Simulation summary

compound  space group  case  theory  remark  result
tetragonal rutile SnO2  -  cadmium atom occupying a tin lattice site, charge 0, spin 1, about D2h symmetry, nucleus: Sn with 6 O at 2.05 to 2.07 Å, 2.05 Å from the atom with the most spin, mean of 8 alike  PBEsol on HSE06 geometries  the isotropic part lacks core polarization  isotropic ¹¹⁹Sn hyperfine coupling constant A_iso 42.2 MHz; anisotropic part (A∥ − a)/2 of the ¹¹⁹Sn hyperfine interaction -1.56 MHz
nitrogen substituting for oxygen together with added hydrogen near the amorphous HfO2/amorphous In3GaZn2O8 interface  -  a-In3GaZn2O8 side of interface 1, d = 0.5 Å  DFT (r2SCAN)  one site in one model; includes a wider rearrangement of the stack; not checked against measurements  binding energy of H relative to a free H atom (positive if bound), Fermi level at midgap of amorphous In3GaZn2O8 4.31 eV; H binding energy with EF at the conduction band edge of a-In3GaZn2O8 (free-atom reference, positive = bound) 4.40 eV
H-terminated Si(110) (one H per surface Si atom)  -  etch step (*Si)(*SiH)2Si• + SF4(g) → (*Si)(*SiH)2SiF + SF3(g) (the dangling bond taking F from SF4), cell area 1.25 nm²  transition-state theory on HSE06-D3(BJ)//r²SCAN+rVV10 with a CCSD(T) cluster correction  this method missed its lab check on barriers; semilocal DFT tends to lower or remove radicals' barriers  base-10 logarithm of the reaction rate in s⁻¹ per unoccupied site, starting from the gaseous reactant at 1 Torr and 25 °C -5.3; base-10 logarithm of the reaction rate in s⁻¹ per unoccupied site, starting from the gaseous reactant at 1 Torr and 250 °C -2.2; base-10 logarithm of the reaction rate in s⁻¹ per unoccupied site, starting from the gaseous reactant at 1 Torr and 600 °C -0.4; log10 k (k in s⁻¹, reaction from the adsorbed state, 25 °C) 4.6
wurtzite Al0.67Sc0.33N(0001) capacitor with short-circuited Mo(110) electrodes  -  8 cation planes thick, ordered alloy with zigzag chains of the rarer cation, bcc Mo strained to fit the film, abrupt single-domain model, with 1/3 N added for each outermost cation at its top interface, polarized away from the top interface  PBEsol on r²SCAN+rVV10 geometries  not checked against measurements; an electrode reconstructed  Ez in the film (+z along the out-of-plane polarization) 1.3 MV/cm
hydroxylated m-HfO2(-111) slab with 2.3 singly coordinated and 2.3 bridge-bonded OH groups per nm² of surface  -  surface Hf atom (bonded to 6 O, and to Cl of the adsorbate; 1.6 Å below the adsorbate-free surface's top heavy atom; one of 2 alike) beside intact adsorbed AlMeCl2, surface coverage 0.76 nm⁻²  r²SCAN ΔSCF on r²SCAN+rVV10 geometries  its lab check passed, but had no case like this; its calibration, in a metal, may not carry over; a bond of the surface opens; less sure for a transition metal in a compound  BE(Hf 4f7/2) relative to E_vac of the surface prior to adsorption (single-line experimental calibration) 21.50 eV
Ir(CO) on Al/Ir-terminated IrAl(110) in the presence of preadsorbed Al(CH3) (6.8 × 10¹⁴ cm⁻²)  -  supercell area of 1.02 nm²  optB88-vdW//rev-vdW-DF2  the same calculation in rev-vdW-DF2 missed its lab check on clean surfaces  formation energy (reference phases: Ir(s), CH4(g), H2O(g), H2(g)) -0.38 eV; change in adsorption energy relative to the clean surface (positive = weaker binding) -2.27 eV
atomic N adsorbed on GaN(0001), with three Cl for every four top Ga atoms  -  coverage of 0.95 nm⁻²  r²SCAN+rVV10  the slab has an unscreened polarization field; at best metastable, as a reacted form is lower in r2SCAN+rVV10; a bond of the surface opens  shortest N_ads–Ga_surf bond distance 1.90 angstrom; shortest N(ads)–N(surf) bond 1.35 angstrom
amorphous-phase Y2O3  -  reaction Y-O + H2 → Y-H + H-O of one molecule with one Y-O bond, reaction product for a single bond of length 2.29 Å selected for low TS energy, target Y bound to 6 O, departing O bound to 3 Y at 104° and 151° from the bond  r²SCAN+rVV10  a learned potential made the glass; other bonds change too; the attacked bond doesn't fully break  Bader atomic charge Q of the attacked yttrium centre 2.20 e; Bader charge q(O) of the leaving atom -1.40 e; Bader charge q of the attacking H from the incoming molecule -0.66 e; transferred-H Bader charge 0.56 e
cyclic CH(CH2CH3)CH2CH2CH2CH2 adsorbed on the Rh(100) surface  -  -  RPBE//rev-vdW-DF2  the same calculation in rev-vdW-DF2 missed its lab check  surface binding energy of the adsorbate, Eb (negative if bound) 0.38 eV; E_form using CH4 gas and H2 gas as references 6.05 eV
the reaction Ni(CH2CHCH2)(Cp)* → Ni(cyclo[CCHCHCHCH])(CH2CHCH2)* + H* on Al/Ni-terminated NiAl(110) precovered with 10.7 H per nm²  -  0.94 nm² cell  optB88-vdW//rev-vdW-DF2  the same calculation in rev-vdW-DF2 missed its lab check on clean surfaces' barriers  Ea from the adsorbed reactant 1.13 eV; ETS relative to the gas-phase reactant 0.46 eV; coverage-induced shift of the transition-state energy from its clean-surface value, both relative to the gas phase 0.26 eV
rutile TiO2  P42/mnm  vacancy–gallium complex (V_O–Ga_Ti), charge 0, spin 1/2, about C1 symmetry, nucleus: O with 3 Ti at 1.86 to 2.01 Å, 2.01 Å from the atom with the most spin  r²SCAN on HSE06 geometries  the defect's images may have set the spin's place; in a test radical the isotropic part was over 25% off the all-electron value  ¹⁷O isotropic hyperfine coupling constant 4.01 MHz; anisotropic part b of the ¹⁷O hyperfine interaction (A∥ = a_iso + 2b) -2.08 MHz
fluorine-terminated m-ZrO2(-111) with a F surface density of 18.0 nm⁻²  -  reaction Zr* + 4 F* + 3 CH3COOH(g) → Zr vacancy + ZrF(CH3COO)3(g) + 3 HF(g) at a top Zr atom (originally bonded to 6 F; already out on the surface, 6.4 Å from its lattice site), 1.33 nm² supercell with the surface rebuilt  HSE06-D3(BJ)//r²SCAN+rVV10  r2SCAN+rVV10 missed its lab check on which materials etch; the surface has many rebuilt forms, and lower ones may exist; the surface is metastable, as it has a lower form  energy change of the overall reaction per etched atom 2.76 eV
clean (0001) surface of titanium  -  surface Ti atom (bonded to H and 9 Ti, and to S of the adsorbate; 0.1 Å below the adsorbate-free surface's top heavy atom) beside reacted EtSH (split into C2H5S (on Ti) and H (on Ti)), surface coverage 0.84 nm⁻²  r²SCAN ΔSCF on r²SCAN+rVV10 geometries  its lab check passed, but had no case like this; other products may be lower  Ti 2p3/2 core-level binding energy (CLBE, Fermi-level reference, aligned to one measured peak) 453.55 eV; Ti 2p3/2 BE shift from the substrate signal -0.17 eV; ΔBE_initial(Ti 2p3/2) vs. substrate peak -0.15 eV; final-state (screening) contribution to the Ti 2p3/2 binding energy shift from the substrate line -0.02 eV
reaction Ni(dmap)2* → Ni(CH3N(CH3)CHCH(CH3)O)(dmap)* + H* on Ni/Si-terminated NiSi(111) precovered with 2.6 N(CH3)2 per nm²  -  1.54 nm² cell, dmap: 1-dimethylamino-2-propoxide  rev-vdW-DF2  the layer rearranges into a higher form than its reference, and a lower one may exist  C-H bond length in the transition state (breaking bond) 2.05 angstrom; abs(ν_imag) at the TS, rigid slab 532 cm^-1; q_Bader(ads) at the TS -2.13 e; ZPE(TS) − ZPE(reactant state) -0.22 eV
surface reaction SiH2I2* → SiHI2* + H* on silicon-terminated tetragonal WSi2(112) precovered with 4.0 N(CH3)2/nm²  -  supercell area of 1.24 nm²  optB88-vdW//rev-vdW-DF2  not checked against measurements  ΔE_rxn (species adsorbed separately) -0.40 eV
abstraction W(CH3)6(g) + Cl(g) → W(CH2)(CH3)5(g) + HCl(g)  -  -  PW6B95-D3(BJ) on a saddle from the learned potential OrbMol-v2  not checked against measurements; DFT didn't confirm this saddle  saddle-point electronic energy relative to the reactant asymptote on the doublet potential energy surface -35.5 kJ/mol
C  Fd-3m  Ag on C's site, charge +2, spin 1/2, about C3v symmetry, nucleus: C with 4 C at 1.53 to 1.56 Å, 2.55 Å from the atom with the most spin, mean of 6 alike  r²SCAN on HSE06 geometries  -  Voronoi spin population of the atom 0.009 electrons
clean (100) facet of TiN  -  ordered monolayer of the sulfonic acid C4H10O3S (R-SO3H → RSO3* + ½ H2, R = butyl)  optB88-vdW on rev-vdW-DF2 geometries  not checked against measurements; a small difference, which magnifies errors  differential reaction energy per molecule from 3.20 to 3.74 molecules/nm² (negative = favorable) -2.5 eV; differential reaction energy per molecule from 3.74 to 4.48 molecules/nm² (negative = favorable) -3.3 eV
gas-phase formation of Sn(CH3)(NH2)3 and CH4 from Sn(CH3)2(NH2)2 and NH3 by protonolysis  -  -  r²SCAN-D4//ωB97X-D3(BJ)  the same calculation in ωB97M-V missed its lab check on activation energies  enthalpy barrier at 298 K with respect to the free reactants on the singlet potential energy surface 136.2 kJ/mol
B-on-Si substitutional center near the interface of SiO2 with the polar basal planes of 4H-SiC  -  1.5 Å into the amorphous SiO2 from interface 2, the C face, (000-1), of 4H-SiC against SiO2, at a site bonded to 1 C + 3 O, Fermi level at the VBM of 4H-SiC, against α-rhombohedral B and Si  DFT (r2SCAN)  one site in one model; not checked against measurements  formation energy, charge state +1 2.37 eV; formation energy, charge state 0 2.21 eV; formation energy, charge state -1 3.03 eV
a shorted capacitor of polar (Pca21) HfO2 (001) between Mo(110) electrodes  -  8 cation planes thick, bcc Mo strained to fit the film, abrupt single-domain model, polarization counted from cubic fluorite, with 1/2 N added for each outermost cation at its top interface, polarized away from the top interface, at the interface that the polarization points away from  r²SCAN+rVV10  not checked against measurements  interfacial separation (outermost film cations to first electrode plane) 2.98 angstrom; buckling of the first electrode layer 0.34 angstrom; Q_Bader/A of the electrode's nearer half 7.31 e/nm²; average Bader charge per N atom in the film's outermost N layer -1.33 e; average Bader charge per O atom in the film's outermost O layer -1.23 e; greatest out-of-plane protrusion of the film's N atoms past its interfacial cation layer 1.81 angstrom
amorphous SiO2 covered with Si-CH3 at 4.1 per 100 Å²  -  one impact of a neutral 50 eV Ar atom, incident along the normal, on a line that passes 0.98 Å from H 1.2 Å above the top and 1.54 Å from H 1.4 Å above the top, slab at 0 K, at the moment of the greatest force on the projectile  r²SCAN+rVV10 on r²SCAN geometries  not checked against measurements; one trajectory, not a mean; a learned potential made the glass  E_pot − E_pot(slab at rest, projectile at ∞) 10.23 eV
N on O's site near the interface of amorphous Al2O3 on amorphous InGaZn4O7  -  6.4 Å into the amorphous InGaZn4O7 from interface 1, at a site bonded to 1 Ga + 1 In + 2 Zn  DFT (r2SCAN)  one site in one model; a metastable level in HSE06; the glass itself may hold the carrier; a nearby site is lower; a lower state of another sort isn't counted; includes a wider rearrangement of the stack; not converged with the cell's size; the same calculation in HSE06 missed its lab check  thermodynamic charge-state transition energy (+5/+4) measured from the valence band top of amorphous InGaZn4O7 0.56 eV; thermodynamic charge-state transition energy (+5/+3) measured from the valence band top of amorphous InGaZn4O7 0.27 eV
Ir self-diffusion along the coincidence interface of Ir(111) with Ti-terminated TiN(111)  -  16:13 lattice match, 13.9° rotation, strains of 0.8% and 0.8% in TiN  DFT (PBEsol)  the same calculation in r2SCAN missed its lab check; an idealized interface  self-interstitial migration barrier along [-101] (Ir) 3.00 eV; self-interstitial migration barrier along [1-21] (Ir) 3.00 eV
antipolar orthorhombic (Pbca) HfO2 with Sc on 6.25% of the cation sites and compensating vacancies on 1.56% of the O sites  -  clamped to the polar phase's (001) plane at -2% biaxial strain, in its own lowest orientation, one quasi-random Hf30Sc2O63 cell  DFT (PBEsol)  not checked against measurements  relative energy (polar Pca2_1 film = 0) -43.9 meV per formula unit
cleavage of the Si–O bond in Si(CH3)3-OSiH3, a molecular model of low-k organosilicate glass, by aqueous H3PO4 + H3O⁺  -  extra explicit H2O: 3, etchant: 1 mol/L, preassociated, pathway: direct, no adduct  r²SCAN-D4/SMD//B3LYP-D4  this method missed its lab check  activation free energy at 25 °C (largest rise from the reactants or any earlier minimum) 101.0 kJ/mol; base-10 logarithm of the per-bond Eyring rate in s⁻¹ at 25 °C and a pre-associated etchant concentration of 1 mol L⁻¹ -4.9
zinc-blende GaP  F-43m  Mg on Ga's site next to Te on P's site, charge 0, atom: Te with 3 Ga at 2.61 Å and 1 Mg at 2.72 Å, part of the defect  HSE06 ΔSCF on r²SCAN geometries  such values missed their lab check, which had only other elements; one k-point can split like atoms by about 0.3 eV  Te 3d XPS chemical shift vs. Te on the P site (q = +1) -0.56 eV
amorphous In-Zn oxide (In:Zn = 1:3)  -  O atom (bonded to 4 Zn; 2.77 Å from the defect) at an O vacancy holding one H (charge -1; as H on metal; the missing O was bonded to 1 In and 3 Zn; nearest metals Zn at 1.3 Å, In at 2.0 Å, Zn at 2.1 Å, Zn at 2.3 Å and Zn at 3.1 Å)  DFT (r2SCAN)  such values missed their lab check; a learned potential made the glass; it may ionize in a larger cell; metals trap two of the electrons, and in HSE06 such forms are almost never as stable as charge +1  C_Q(¹⁷O) -2.23 MHz; electric field gradient asymmetry parameter 0.89
amorphous In-Ga-Zn oxide (In:Ga:Zn = 1:3:6)  -  O atom (bonded to 1 In and 2 Ga; 2.80 Å from the defect) at interstitial H (charge -1; as a hydroxyl; nearest metals Zn at 2.4 Å, Zn at 2.4 Å, Ga at 2.6 Å, In at 2.7 Å and Ga at 3.0 Å)  LAK on r²SCAN geometries  such values missed their lab check; a learned potential made the glass; metals trap two of the electrons, and in HSE06 such forms are almost never as stable as charge +1; includes a lasting rearrangement of the glass  C_Q(¹⁷O) 4.70 MHz
H adsorbed on free-standing single-layer TiS3  -  -  hybrid DFT (HSE06)  the same atoms are lower as another defect; such sites, shapes and spins missed their lab check  total magnetic moment (spin only) in charge state +1 0.0 Bohr magnetons; nearest-neighbor H–S distance in charge state +1 1.35 angstrom; height of hydrogen above the surface atomic plane of the 2D layer (charge state +1) 1.69 angstrom; Bader net charge on hydrogen in charge state +1 0.04 e; total magnetic moment (spin only) in charge state 0 1 Bohr magnetons; nearest-neighbor H–S distance in charge state 0 1.35 angstrom
zero-bias MIM junction of FE HfO2(111) (Pca2_1) with Ru(0001) on both sides  -  6 cation planes thick, hcp Ru strained to fit the film, abrupt single-domain model, polarization counted from cubic fluorite, with 1/2 O removed for each outermost cation at its top interface, at the bottom electrode  TASK on r²SCAN+rVV10 geometries  the same calculation in r2SCAN+rVV10 missed its lab check; includes any change in the interface's bonding  ferroelectric modulation of the electron barrier height (polarisation away from minus towards the electrode) -0.33 eV
Mn/W(110) (single adatom, 1.5% biaxial tensile strain)  -  -  transition-state theory on RPBE with r²SCAN+rVV10's prefactor  not checked against measurements  per-path rate constant for hopping in the lowest-barrier direction at 25 °C 4.7e+06 s⁻¹; per-path rate constant for hopping in the lowest-barrier direction at 100 °C 6.6e+07 s⁻¹; per-path rate constant for hopping in the lowest-barrier direction at 250 °C 1.3e+09 s⁻¹; per-path rate constant for hopping in the lowest-barrier direction at 400 °C 7.2e+09 s⁻¹